DFT results

optB88-vdW//rev-vdW-DF2 run on the reaction cyclo[CH2CH2CH2CHCH]* → cyclo[CH2CH2CHCHCH]* + H* on Al-terminated RuAl(100) (remark: not checked against measurements) finished: ΔrE for separately adsorbed species = 0.22 eV
transition-state theory on optB88-vdW//r2SCAN+rVV10 run on bare TiN(100), benzaldehyde adsorbed, 1.16 nm² cell (remark: not checked against measurements) finished: Ea(molecular desorption, 250 °C) in the Arrhenius rate law = 2.02 eV, log10 of the rate coefficient for molecular desorption in s⁻¹ at 150 °C = -4.9, log10 of the rate coefficient for molecular desorption in s⁻¹ at 250 °C = -0.3, log10 of the rate coefficient for molecular desorption in s⁻¹ at 350 °C = 2.8, log10 of the rate coefficient for molecular desorption in s⁻¹ at 450 °C = 5.0
r2SCAN-D4//ωB97X-D3(BJ) run on gas-phase dissociative ionization e⁻ + ScCl2(SMe) → ScCl(SMe)⁺ + Cl + 2 e⁻ (remark: not checked against measurements) finished: thermodynamic threshold (T = 0 K) = 11.69 eV
r2SCAN+rVV10 in VASP run on N2 adsorbed on fluorinated β-Ga2O3(010), with 2.9 terminal F and 8.7 bridging F per nm², coverage 0.73 per nm², intact (remark: not checked against measurements; the surface is metastable, as it has a lower form) finished: adsorption energy (negative if bound) = -0.43 eV